First-principles data

DFT (r2SCAN) predicts that Cl migration by the interstitial mechanism in MoSi2 (I4/mmm) (on the way Cl takes a site of Si and pushes that atom out, at the highest saddle for diffusion within the (001) plane, Cl next to 3 Si and 3 Mo, host Si displaced off the lattice sites) has a d_min(Cl-Si) of 2.16 angstrom, a d_min(Cl-Mo) of 2.45 angstrom and a distance from Cl to the nearest ideal Si lattice site (vacant) of 0.40 angstrom.
DD-PBE0 on HSE06 geometries gives the magnesium-vacancy pair (Mg(Al)–Vac(Al)) in theta-Al2O3 (C2/m, no. 12) (charge -1, spin 3/2, on the Al site with 4 O at a mean 1.77 Å and the Al site with 6 O at a mean 1.93 Å, about Cs symmetry, nucleus: O with 3 Al at 1.92 to 1.94 Å, 1 Mg at 2.13 Å and 1 O at 2.17 Å, 3.4 Å from the atom with the most spin) (remark: the ground state is unsure) an a_iso(¹⁷O) of -14.1 MHz, an anisotropic ¹⁷O hyperfine coupling constant b (A∥ = a + 2b) of -24.9 MHz, a CQ(¹⁷O) of -6.55 MHz and an integrated spin magnetization in the atom's Voronoi volume of 0.442 electrons.
r2SCAN+rVV10 gives Pca2₁ Hf0.5Zr0.5O2 with 12.5% Sc on cation sites, compensated by vacancies on 3.12% of O sites ((111) film at 0% biaxial strain, one quasi-random Hf14Zr14Sc4O62 cell, lowest unconstrained path found for polarization reversal in 32 formula units) (remark: not checked against measurements) a ΔEsw (switching barrier) of 21.7 meV per formula unit.
G0W0@ωB97X-D3(BJ)//ωB97X-D3(BJ) gives gaseous CrOCl2 (name: dichlorooxochromium) (remark: not checked against measurements) a binding energy of occupied level 1, counted from the highest, with levels of like energy grouped of 11.0 eV, a binding energy of occupied level 2, counted from the highest, with levels of like energy grouped of 11.6 eV, a binding energy of occupied level 3, counted from the highest, with levels of like energy grouped of 11.9 eV, a binding energy of occupied level 4, counted from the highest, with levels of like energy grouped of 12.5 eV, a binding energy of occupied level 5, counted from the highest, with levels of like energy grouped of 12.5 eV and a binding energy of occupied level 6, counted from the highest, with levels of like energy grouped of 12.6 eV.
r2SCAN ΔSCF on r2SCAN+rVV10 geometries gives a Hf atom (in Cl3H5HfN3Ti; bonded to 3 N, and to 3 N of the surface) of the adsorbed product of the step Hf-N-H* + TiCl4 → Hf-N-TiCl3* + HCl (earlier: HfCl4 binds at N-H and loses Cl as HCl, then NH3 replaces the grafted group's Cl with NH2, releasing HCl (three times)) on (0001) face of beta-Si3N4 bearing 6.0 NH2 and 6.0 NH species per square nanometre (coverage 0.67 per nm²) (remark: not checked against measurements; the product may have lower forms; less sure for a transition metal in a compound) a XPS chemical shift of Hf 4f7/2 vs. Hf bonded to 4 Cl in HfCl4(g) of -4.70 eV, an initial-state Hf 4f7/2 chemical shift referenced to Hf bonded to 4 Cl atoms in the free HfCl4 molecule of -3.46 eV and a core-hole screening part of the Hf 4f7/2 CLS relative to Hf coordinated to 4 Cl in an isolated HfCl4 molecule of -1.24 eV.
DFT (r2SCAN) predicts that a Si dangling bond (backed by two Si and one Ge) with added SH near the interface of SiO2 on Si0.5Ge0.5(001) strained to Si (0.8 Å into the Si0.5Ge0.5 from interface 2) (remark: one site in one model; the site was built around H, so may be tight; a lower structure may be missing; its depth differs with its charge; not checked against measurements) has a passivation reaction energy (negative if exothermic) exchanging atoms with orthorhombic S8 and H2 molecules (Fermi level at mid-gap of Si0.5Ge0.5) of -1.03 eV and a defect passivation reaction energy from H2S evolving 1/2 H2, exothermic negative, EF at midgap of Si0.5Ge0.5 of -0.75 eV.
DD-PBE0 on HSE06 geometries predicts that copper replacing hafnium (Cu(Hf)) in tetragonal HfSiO4 (I41/amd, no. 141) (charge +1, spin 2, about C1 symmetry, nucleus: Cu with 5 O at 1.93 to 2.06 Å, part of the defect and with the most spin) (remark: not checked against measurements; a lower, rearranged state exists) has a ⁶³Cu quadrupole coupling constant CQ of 12.6 MHz.
r2SCAN+rVV10//rev-vdW-DF2 gives the reaction Cu(acac)* + H* → Cu* + Hacac* on Al/Cu-terminated θ-CuAl2(101) (Hacac: acetylacetone (enol), acac: acetylacetonate) (remark: the same calculation in rev-vdW-DF2 missed its lab check; the surface itself rearranges; a lower path, on which other bonds change too, may exist; an earlier saddle may be higher) an ETS − EIS, with the reactants adsorbed separately as the initial state of 2.01 eV.
harmonic transition-state theory on optB88-vdW//rev-vdW-DF2 gives the reaction Ni(CH2CHCH2)(Cp)* → Ni(CH2CCH2)(Cp)* + H* on Ni-terminated δ-Ni2Si(100) (axes b < a < c) precovered with 7.6 H per nm² (1.05 nm² cell) (remark: the same calculation in rev-vdW-DF2 missed its lab check on clean surfaces' barriers; the layer rearranges into a higher form than its reference, and a lower one may exist; an adsorbate's ring lies on the surface, and has nearly left its metal; the surface itself rearranges; only an estimate, as no saddle converged; may be too fast, as any rise to the separated fragments isn't counted) a log10 kf(200 °C) in s⁻¹ of 4.3, a log10 kf(300 °C) in s⁻¹ of 5.9 and a log10 kf(400 °C) in s⁻¹ of 7.0.
RPBE on rescaled r2SCAN geometries gives one C atom captured by the Mo monovacancy in cubic Mo3Si (Pm-3n, no. 223) (C next to 1 Si and 5 Mo) (remark: not checked against measurements) a vacancy trapping energy of interstitial carbon neglecting zero-point energy (positive when trapping is favorable) of 2.11 eV and an energy released when the vacancy captures an interstitial C atom (positive if exothermic, with r²SCAN zero-point correction) of 2.15 eV.
PBEsol at r2SCAN's lattice gives the silicon-vacancy pair (Si(In)–Vac(P)) in InP (charge +1, Cs symmetry, local vibrational mode: the 3rd highest of 5, in a phonon gap) (remark: its lab check passed, but had no case like this) a harmonic vibrational frequency (64-site supercell, single k-point) of 183 cm-1.
r2SCAN on r2SCAN+rVV10 geometries predicts that 2H-MoS2 (P63/mmc) with O on 1% of the S sites (3.7×10²⁰ cm⁻³) (bulk layered crystal, periodic array of neutral dopants, at the undoped r2SCAN+rVV10 lattice, no spin-orbit coupling) (remark: not checked against measurements) has an Ec(K) − E_CBM in the undoped host of 0.065 eV and a change on doping in the energy of the conduction valley at K relative to the band edge of -0.034 eV.
r2SCAN with half a core hole predicts that an O atom (neighbours Ga at 1.84 Å (which has 4 O), Zn at 1.90 Å (4 O), Ga at 1.97 Å (5 O)) in amorphous indium gallium zinc oxide with an atomic ratio of In:Ga:Zn = 2:1:3 (defect-free, quenched sample 5, 1 eV broadening, energy scale calibrated to ZnO's measured peak) (remark: not checked against measurements; a learned potential made the glass) has an O K-edge absorption intensity at the top of peak 1 of 3 (as a cross section) of 1.05 Mb, an O K-edge XANES peak height (absolute cross section, 2nd of 3 peaks) of 0.87 Mb and an O K-edge XANES intensity at the top of peak 3 of 3 (as a cross section) of 0.55 Mb.
binary-encounter-Bethe (BEB) theory on G0W0 levels//ωB97X-D3(BJ) gives gaseous WFCl (name: chlorofluorotungsten) (remark: not checked against measurements; a ground state's spin is unsure) an electron-impact ionisation rate coefficient for Maxwellian electrons at kT = 2 eV of 5.9e-16 m³/s, an electron-impact ionisation rate coefficient for Maxwellian electrons at kT = 3 eV of 3.6e-15 m³/s, an electron-impact ionisation rate coefficient for Maxwellian electrons at kT = 5 eV of 1.8e-14 m³/s and an electron-impact ionisation rate coefficient for Maxwellian electrons at kT = 10 eV of 8e-14 m³/s.
r2SCAN+rVV10 predicts that the reaction GeH3SiH3(g) + H* → SiH3* + GeH4(g) (exchange with a surface group; the molecule's Si atom gives one of its own H atoms to the leaving group, and takes the surface's) at a surface Si atom on H-covered Si(001)-2×1 (2.36 nm² cell) (remark: its k-points omit Γ, so the gap may be too wide) has a calculated electronic gap of the thin slab model with its surface states prior to the reaction step of 1.98 eV, a calculated transition-state bandgap of the thin slab with surface states included of 1.94 eV and a calculated gap between the highest occupied and lowest unoccupied levels of the reacted thin slab (surface states included, any gaseous product removed) of 1.98 eV.
DFT (r2SCAN) gives an O atom (bonded to 3 In and 1 Zn; 3.19 Å from the defect) at interstitial H (charge +1; as a hydroxyl; nearest metals Zn at 2.3 Å, In at 2.6 Å, In at 2.6 Å, In at 2.6 Å and In at 3.0 Å) in amorphous indium gallium zinc oxide with an atomic ratio of In:Ga:Zn = 3:1:1 (remark: such values missed their lab check; a learned potential made the glass; the structure isn't a minimum in HSE06; includes a lasting rearrangement of the glass) a C_Q (e²qQ/h) of ¹⁷O of 2.40 MHz and an asymmetry ηQ of the quadrupole coupling tensor of 0.47.